{"compound": "HfO2(-111) (monoclinic, chlorinated surface, 9.2 Cl/nm²)", "system": "reaction Hf* + 4 Cl* + en(g) → Hf vacancy + HfCl4(en)(g) (en = ethylenediamine) at a top Hf atom (originally bonded to 4 O and 3 Cl), 1.31 nm² supercell", "method": "rev-vdW-DF2//r²SCAN+rVV10", "remark": "not checked against measurements; includes the strain of a crowded layer; may include a rearrangement of the surface", "energy of the overall reaction per atom removed [eV]": -1.11}
{"compound": "bulk LaF3", "space_group": "P-3c1", "system": "etch reaction LaF3(s) + 2 HCl(g) → LaFCl2(g) + 2 HF(g)", "method": "rev-vdW-DF2//r²SCAN+rVV10", "remark": "only r2SCAN+rVV10 has a lab check's verdict", "energy of the overall reaction per atom removed [eV]": 4.12}
{"compound": "bare wurtzite ZnO(10-10)", "system": "reaction Zn* + 2 HCl(g) + NH3(g) → Zn vacancy holding 2 H + ZnCl2(NH3)(g) at a top Zn atom (originally bonded to 3 O), 1.34 nm² cell", "method": "ωB97M-V//r²SCAN+rVV10", "remark": "not checked against measurements", "energy of the overall reaction per atom removed [eV]": -2.16}
{"compound": "fluorinated monoclinic ZrO2(-111), with 18.0 F per nm²", "system": "reaction Zr* + 4 F* + 2 CH4(g) → Zr vacancy + ZrF2(CH3)2(g) + 2 HF(g) at a top Zr atom (originally bonded to already come out onto the surface, 6.4 Å from its site, and has 6 F), in a rebuilt form of the surface, 1.33 nm² cell", "method": "r²SCAN+rVV10", "remark": "this method missed its lab check on which materials etch; the surface has many rebuilt forms, and lower ones may exist; the surface is metastable, as it has a lower form", "energy of the overall reaction per atom removed [eV]": 7.40}
{"compound": "CuCl2 (bulk)", "space_group": "C2/m", "system": "etch reaction CuCl2(s) + 2 HBr(g) → CuBr2(g) + 2 HCl(g)", "method": "HSE06-D3(BJ)//r²SCAN+rVV10", "remark": "only r2SCAN+rVV10 has a lab check's verdict", "energy of the overall reaction per atom removed [eV]": 1.66}
{"compound": "HfF4(100) carrying one additional HfF4 formula unit", "system": "reaction Hf* + 4 F* + C2H6(g) → HfF3(C2H5)(g) + HF(g) at the added Hf atom (originally bonded to 6 F), 1.52 nm² supercell", "method": "HSE06-D3(BJ)//r²SCAN+rVV10", "remark": "r2SCAN+rVV10 missed its lab check on which materials etch", "energy of the overall reaction per atom removed [eV]": 3.92}
{"compound": "fluorinated β-Ga2O3(010), with 11.6 F per nm²", "system": "reaction Ga* + 3 F* + 2 HCOOH(g) → Ga vacancy + GaF(HCOO)2(g) + 2 HF(g) at a top Ga atom (originally bonded to 3 F and 2 O), 1.37 nm² cell", "method": "r²SCAN+rVV10", "remark": "this method missed its lab check on which materials etch; the surface is metastable, as it has a lower form", "energy of the overall reaction per atom removed [eV]": 4.36}
{"compound": "MgF2(110)", "system": "reaction Mg* + 2 F* + CO(g) → Mg vacancy + MgF2(CO)(g) at a top Mg atom (originally bonded to 5 F), 1.58 nm² supercell", "method": "r²SCAN+rVV10", "remark": "not checked against measurements", "energy of the overall reaction per atom removed [eV]": 5.72}
{"compound": "SnF4 (bulk)", "space_group": "I4/mmm", "system": "etch reaction SnF4(s) + HCl(g) → SnF3Cl(g) + HF(g)", "method": "HSE06-D3(BJ)//r²SCAN+rVV10", "remark": "only r2SCAN+rVV10 has a lab check's verdict", "energy of the overall reaction per atom removed [eV]": 1.25}
{"compound": "amorphous ZrF4", "system": "reaction Zr* + 4 F* + 3 HCl(g) → Zr vacancy + ZrFCl3(g) + 3 HF(g) at a top Zr atom (originally bonded to 6 F), 1.39 nm² cell", "method": "r²SCAN+rVV10", "remark": "this method missed its lab check on which materials etch; one site of one small amorphous model", "energy of the overall reaction per atom removed [eV]": 3.56}
{"compound": "amorphous Al2O3 with 7.2 F per nm²", "system": "reaction Al* + 3 F* + 3 HI(g) → Al vacancy + AlI3(g) + 3 HF(g) at a top Al atom (originally bonded to 2 O and 2 F), 1.11 nm² cell", "method": "HSE06-D3(BJ)//r²SCAN+rVV10", "remark": "r2SCAN+rVV10 missed its lab check on which materials etch; one patch of a glass that a learned potential made; the surface is metastable, as it has a lower form", "energy of the overall reaction per atom removed [eV]": 3.77}
{"compound": "ZnF2(110)", "system": "reaction Zn* + 2 F* + 2 CH3OH(g) → Zn vacancy + Zn(OCH3)2(g) + 2 HF(g) at a top Zn atom (originally bonded to 5 F), 1.65 nm² supercell", "method": "RPBE//r²SCAN+rVV10", "remark": "r2SCAN+rVV10 missed its lab check on which materials etch", "energy of the overall reaction per atom removed [eV]": 2.66}
{"compound": "Mo(110) with an adatom", "system": "reaction Mo* + CO(g) → Mo(CO)(g) at the added Mo atom (originally bonded to 4 Mo), 1.75 nm² supercell", "method": "RPBE//r²SCAN+rVV10", "remark": "not checked against measurements", "energy of the overall reaction per atom removed [eV]": 3.98}
{"compound": "MgCl2(10-14)", "system": "reaction Mg* + 2 Cl* + HBr(g) → Mg vacancy + MgClBr(g) + HCl(g) at a top Mg atom (originally bonded to 5 Cl), 1.56 nm² supercell", "method": "RPBE//r²SCAN+rVV10", "remark": "r2SCAN+rVV10 missed its lab check on which materials etch", "energy of the overall reaction per atom removed [eV]": 1.89}
{"compound": "ScF3(100) at its fivefold site", "system": "reaction Sc* + 3 F* + Sn(acac)2(g) → Sc vacancy + ScF2(acac)(g) + SnF(acac)(g) at a top Sc atom (originally bonded to 5 F), 1.62 nm² cell", "method": "r²SCAN+rVV10", "remark": "this method missed its lab check on which materials etch; the vacancy's form may be peculiar to r2SCAN+rVV10", "energy of the overall reaction per atom removed [eV]": 4.28}
{"compound": "β-phase ZrF4(100)", "system": "reaction Zr* + 4 F* + 4 SiI4(g) → Zr vacancy + ZrI4(g) + 4 SiFI3(g) at a top Zr atom (originally bonded to 6 F), 1.54 nm² supercell", "method": "r²SCAN+rVV10", "remark": "this method missed its lab check on which materials etch", "energy of the overall reaction per atom removed [eV]": 2.30}
{"compound": "CoCl2(10-14)", "system": "reaction Co* + 2 Cl* + NH3(g) → Co vacancy + CoCl2(NH3)(g) at a top Co atom (originally bonded to 5 Cl), 1.49 nm² supercell", "method": "RPBE//r²SCAN+rVV10", "remark": "not checked against measurements", "energy of the overall reaction per atom removed [eV]": -0.03}
{"compound": "InF3(01-12)", "system": "reaction In* + 3 F* + HCl(g) → In vacancy + InF2Cl(g) + HF(g) at a top In atom (originally bonded to 6 F), 1.17 nm² supercell", "method": "RPBE//r²SCAN+rVV10", "remark": "r2SCAN+rVV10 missed its lab check on which materials etch", "energy of the overall reaction per atom removed [eV]": 2.74}
{"compound": "GaF3 (bulk)", "space_group": "R-3c", "system": "etch reaction GaF3(s) + PMe3(g) → GaF3(PMe3)(g)", "method": "ωB97M-V//r²SCAN+rVV10", "remark": "only r2SCAN+rVV10 has a lab check's verdict", "energy of the overall reaction per atom removed [eV]": 1.06}
{"compound": "Ru(0001) with an adatom", "system": "reaction Ru* + Hhfac(g) → Ru(hfac)(g) + 0.5 H2(g) at the added Ru atom (originally bonded to 3 Ru), 1.57 nm² supercell", "method": "r²SCAN+rVV10", "remark": "not checked against measurements; another spin state is close in energy", "energy of the overall reaction per atom removed [eV]": 3.12}
{"compound": "clean Cu2O(111) slab", "system": "reaction Cu* + Hacnac(g) → Cu vacancy holding 1 H + Cu(acnac)(g) (acnac = 4-iminopent-2-en-2-olate) at a top Cu atom (originally bonded to 1 O), 1.24 nm² supercell", "method": "HSE06-D3(BJ)//r²SCAN+rVV10", "remark": "r2SCAN+rVV10 missed its lab check on which materials etch; its electronic state is in doubt", "energy of the overall reaction per atom removed [eV]": 2.50}
{"compound": "YF3(010)", "system": "reaction Y* + 3 F* + 3 Sn(acac)2(g) → Y vacancy + Y(acac)3(g) + 3 SnF(acac)(g) at a top Y atom (originally bonded to 8 F), 1.66 nm² supercell", "method": "ωB97M-V//r²SCAN+rVV10", "remark": "r2SCAN+rVV10 missed its lab check on which materials etch", "energy of the overall reaction per atom removed [eV]": 4.59}
{"compound": "SrF2(111)", "system": "reaction Sr* + 2 F* + 2 H2(g) → Sr vacancy + SrH2(g) + 2 HF(g) at a top Sr atom (originally bonded to 7 F), 1.29 nm² supercell", "method": "RPBE//r²SCAN+rVV10", "remark": "r2SCAN+rVV10 missed its lab check on which materials etch", "energy of the overall reaction per atom removed [eV]": 9.48}
{"compound": "surface-fluorinated bixbyite In2O3(111) (F coverage: 3.4 atoms/nm²)", "system": "reaction In* + 3 F* + 3 HNMe2(g) → In vacancy + In(NMe2)3(g) + 3 HF(g) at a top In atom (originally bonded to 3 O and 3 F), 1.78 nm² supercell", "method": "HSE06-D3(BJ)//r²SCAN+rVV10", "remark": "r2SCAN+rVV10 missed its lab check on which materials etch", "energy of the overall reaction per atom removed [eV]": 7.77}
{"compound": "α-AlF3(01-12) at its fivefold site", "system": "reaction Al* + 3 F* + HCOOH(g) → Al vacancy + AlF2(HCOO)(g) + HF(g) at a top Al atom (originally bonded to 5 F), 1.92 nm² cell", "method": "HSE06-D3(BJ)//r²SCAN+rVV10", "remark": "r2SCAN+rVV10 missed its lab check on which materials etch", "energy of the overall reaction per atom removed [eV]": 4.89}
{"compound": "AlOF in amorphous form", "system": "reaction Al* + 3 F* + 2 CO(g) → Al vacancy + AlF3(CO)2(g) at a top Al atom (originally bonded to 4 F and 2 O), reconstructed surface, 1.39 nm² cell", "method": "rev-vdW-DF2//r²SCAN+rVV10", "remark": "not checked against measurements; one site of one small amorphous model", "energy of the overall reaction per atom removed [eV]": 3.69}
{"compound": "NiCl2 (bulk)", "space_group": "R-3m", "system": "etch reaction NiCl2(s) + PF3(g) → NiCl2(PF3)(g)", "method": "RPBE//r²SCAN+rVV10", "remark": "only r2SCAN+rVV10 has a lab check's verdict; another spin state is close in energy", "energy of the overall reaction per atom removed [eV]": 0.51}
{"compound": "PdCl2 (bulk)", "space_group": "Pnnm", "system": "etch reaction PdCl2(s) + TMEDA(g) → PdCl2(TMEDA)(g) (TMEDA = tetramethylethylenediamine)", "method": "RPBE//r²SCAN+rVV10", "remark": "only r2SCAN+rVV10 has a lab check's verdict", "energy of the overall reaction per atom removed [eV]": -0.80}
{"compound": "Y2O3 (bulk)", "space_group": "Ia-3", "system": "etch reaction 1/2 Y2O3(s) + 3 HCl(g) + TMEDA(g) → YCl3(TMEDA)(g) + 1.5 H2O(g) (TMEDA = tetramethylethylenediamine)", "method": "rev-vdW-DF2//r²SCAN+rVV10", "remark": "only r2SCAN+rVV10 has a lab check's verdict", "energy of the overall reaction per atom removed [eV]": -1.16}